First-principles data

| Compound | Space group | System | Theory | Remark | Result |
|---|---|---|---|---|---|
| Rb2PuCl6 | P-3m1 | (10-10) surface, 12.5 Å film | GGA-PBEsol | - | magnetic moment 0.44 Bohr magnetons per atom |
| zinc hafnium nitride (ZnHfN$_2$) | No. 122 | neutral zinc antisite on the hafnium site, 32-atom cell | r2SCAN+rVV10 | - | calculated largest energy gap near the Fermi level 2.137 eV; calculated gap between the highest occupied and lowest unoccupied levels 0.000 eV |
| strontium copper oxide (Sr$_2$Cu$_3$O$_5$) | No. 65 | silver-on-copper substitution (site 1 of 2), 1 in 12 | r²SCAN | - | energy of substitution 1.06 eV |
| YPo | No. 225 | (001) facet, 15.6 Å film | r2SCAN+rVV10 | - | electron work function 3.32 eV |
| vanadium titanium oxide (V$_2$Ti$_2$O$_7$) | No. 2 | - | GGA-PBEsol | - | magnetic moment 0.36 Bohr magnetons per atom |
| lanthanum yttrium copper silicide (LaYCu$_2$Si$_2$) | No. 164 | (11$\bar{2}$0) facet, 4.1 Å film | AM05 | doubtful: the cells may differ in a second way, such as a distortion that only some of them made, so their differences needn't come from the stated change | DOS near E$_F$ (about ±0.2 eV) 0.494 states/eV per atom |
| Al4Te4BrClI2 | P1 | - | HSE06+D3 | - | average nearest-neighbor distance for bromine atoms 2.261 Å |
| Ba-Sr-Pd-Ag compound BaSrPdAg | No. 216 | cadmium-on-silver substitution, 1 in 8 | r²SCAN | - | energy of substitution 0.08 eV |
| Nb6CP2 | C2/m | neutral Nb vacancy (14-fold site), 27-atom cell | HSE | - | DOS near E$_F$ (about ±0.4 eV) 0.375 states/eV per atom |
| copper indium antimonide (Cu$_2$In$_2$Sb) | No. 12 | (100) facet, 4.3 Å film | LDA | - | electron work function 4.69 eV |
| iron zirconium silicide (Fe$_2$Zr$_3$Si$_4$) | - | (010)-cut slab, about 8 Å thick (on the ordered crystal's own axes), with Mn for the outermost Fe | HISS | - | magnetic moment 0.68 Bohr magnetons per atom |
| cadmium nickel oxide (CdNi$_3$O$_4$) | No. 223 | - | OFR2 | - | volume per atom 9.9 A^3/atom |
| barium titanium ruthenium oxide (Ba$_2$TiRuO$_6$) | No. 139 | neutral oxygen vacancy, 30-atom cell, from the pure elements | r²SCAN | - | defect formation enthalpy ΔH$_f$ 4.14 eV |
| ReSeTe | No. 216 | - | PET-MAD-S 1.6 (machine-learned potential) | - | ΔE$_f$ -0.33 eV per atom |
| Nb-Ni-Al compound NbNiAl$_2$ | No. 123 | cadmium-on-aluminum substitution, 1 in 16 | rVV10 | doubtful: it includes the strain energy of another functional's geometry | energy of substitution 1.53 eV |
| Zr5Al2Sn | Fmmm | neutral Zr vacancy (14-fold site), 32-atom cell | HSE | - | DOS near E$_F$ (about ±0.4 eV) 0.746 states/eV per atom |
| V-Al compound V$_5$Al$_4$ | No. 139 | (110) facet, 18.4 Å film | HSE | - | DOS near E$_F$ (about ±0.2 eV) 0.439 states/eV per atom |
| Cs-Hg compound Cs$_5$Hg$_{19}$ | No. 87 | gold-on-mercury substitution (4-fold site), 1 in 19 | LDA | doubtful: it includes the strain energy of another functional's geometry | energy of substitution 0.12 eV |
| ordered Cd$_{0.8}$Zn$_{0.2}$S | No. 160 | - | PET-OMat-S+D3(BJ) (machine-learned potential) | without LO-TO splitting | ω$_{max}$(Γ) 323 cm^-1 |
| W-Pt-Ni compound WPtNi | No. 107 | (110) facet, 5.8 Å film | GGA-PBEsol | - | DOS near E$_F$ (about ±0.2 eV) 0.980 states/eV per atom |
| V-Mo compound V$_{10}$Mo | No. 12 | (001) facet, 11.2 Å film | r²SCAN | - | electron work function 3.90 eV |
| Ga$_3$Al$_2$P$_2$Sb$_3$ | No. 8 | neutral gallium antisite on the aluminum site (next to 3 P and 1 Sb), 30-atom cell | GGA-PBEsol | - | calculated largest energy gap near the Fermi level 0.470 eV; calculated gap between the highest occupied and lowest unoccupied levels 0.470 eV |
| BaSbO$_2$Cl | No. 63 | (100) facet, 5.8 Å film | sX-LDA | - | electron affinity χ 3.97 eV |
| Zr-Zn-Cu compound Zr$_8$Zn$_7$Cu | No. 227 | far pair | HSE | doubtful: it includes the strain energy of another functional's geometry | binding energy E$_b$ of the defect pair (negative for attraction) 0.105 eV |